DFT results

Zr₂Se₃Te, neutral V_Se center (site 1 of 3) in a sheet, 36-atom supercell, referenced to the pure elements | HSE06 (remark: doubtful: it includes the strain energy of another functional's geometry) | formation energy 3.30 eV
Sr2PdAg3Zn4 [P-4m2], Hg substituting for Zn (site 1 of 3), 12.5% Hg | HSE06 | near-Fermi-level density of states (DOS, window half-width ≈ 0.4 eV) 0.387 states/eV per atom
monoclinic strontium zirconium trioxide [C2/m], neutral V_Zr center, 40 atoms/cell | PBEsol | net spin magnetic moment per cell 4 μ_B | maximum local spin moment 0.941 μ_B
NiAs-type titanium(II) selenide [P6₃/mmc], Cu_Ti center, sublattice concentration 1/18 | PET-OMat-S (machine-learned potential) | ΔE_sub 1.71 eV
orthorhombic Cr₂Co₂Ni₃Pt [Fmmm] | PBEsol (remark: doubtful) | atomic volume 11.3 Å³ per atom
Cu2SnBr6, neutral Br vacancy in a sheet, 36-atom cell | r2SCAN | electron affinity χ 5.62 eV
monoclinic TiPtS₂Se₂ [Pm], Sb_Se center (next to 1 Pt and 2 Ti), sublattice concentration 1/8 | HSE06 (remark: doubtful: it includes the strain energy of another functional's geometry) | ΔE_sub 1.30 eV
PtPd2Ni9 [P4/mmm], Ag substituting for Pt, 1 in 4 | PBEsol | ΔE_sub 1.10 eV
monoclinic Ba₂CuP₂O₈(0 0 1) surface [C2/m], 19.8 Å slab | HSE06 (remark: not the ground state) | electron affinity χ 3.08 eV
trigonal BaIrAlO₆(112̄0) surface [P312], 7.6 Å slab | PBEsol | electron work function 5.74 eV
hexagonal Ti₅Sb₃ [P6₃/mcm], W_Ti center (8-fold site), sublattice concentration 1/20 | PBEsol+DMFT | largest persistent d-electron local moment in the paramagnet 0.384 μ_B | highest instantaneous on-site magnetic moment of the d electrons 1.718 μ_B
alpha-molybdenum diboride, Zr_Mo center, sublattice concentration 1/18 | r2SCAN | ΔE_sub -2.21 eV
rhombohedral cadmium dibromide [R3̄m], ultrathin sheet, N = 2 layers | rVV10 | electron affinity χ 4.59 eV
AgIBr2 [C2/m] | HSE06 | calculated E_gap 1.39 eV
tavorite LiFeSO₄F [P1̄], neutral V_S center, 32 atoms/cell | PBEsol (remark: doubtful: a reported test of magnetic order or of stability may not show what is said of it) | net spin magnetic moment per cell 0.000 μ_B | maximum local spin moment 3.685 μ_B
rhombohedral calcium fluosilicate [R3̄], neutral Oᵢ center, 32 atoms/cell | LDA | calculated largest spacing between adjacent energy levels near the Fermi level 3.702 eV | calculated E_LUMO − E_HOMO 3.702 eV
rhombohedral HfTeH₂(112̄0) surface [R3m], 8.9 Å slab | LAK | electron affinity χ 3.79 eV
hexagonal La₂CrAl₃ [P6₃/mmc], Mo_Cr center, sublattice concentration 1/6 | HSE06 | near-Fermi-level density of states (DOS, window half-width ≈ 0.4 eV) 0.478 states/eV per atom | spin polarisation near the Fermi level -1.85 % | net spin magnetic moment per cell 16.71 μ_B | maximum local spin moment 3.940 μ_B
CaGa4 [P-1] | HSE06 | near-Fermi-level density of states (DOS, window half-width ≈ 0.4 eV) 0.166 states/eV per atom
tetragonal TaWMo [I4mm] | MS-PBEl (remark: doubtful: it includes the strain energy of another functional's geometry) | ΔHf -0.15 eV atom⁻¹
hexagonal Ti₃Cu₄Ge₂(101̄0) surface [P6̄2m], 10.6 Å slab | r2SCAN+rVV10 | calculated E_gap 0.00 eV
tetragonal YRu₄P₂ [P4₂/mnm] | HSE12 | near-Fermi-level density of states (DOS, window half-width ≈ 0.4 eV) 0.457 states/eV per atom
orthorhombic Cu₃BiS₄ [Pmn2₁], Sb_Bi center, sublattice concentration 1/4 | r2SCAN+D3(BJ)-ATM (remark: doubtful: it includes the strain energy of another functional's geometry) | ΔE_sub -0.06 eV
rhombohedral Cd₅Zn₂S₆Se [R3m], neutral V_Zn center (next to 1 S and 3 Se), 42 atoms/cell | HSE06 (remark: doubtful: the moment doesn't fit the electron count, so bands are partly filled on this k-mesh) | calculated largest spacing between adjacent energy levels near the Fermi level 1.528 eV | calculated E_LUMO − E_HOMO 0.000 eV | net spin magnetic moment per cell 1 μ_B | maximum local spin moment 0.275 μ_B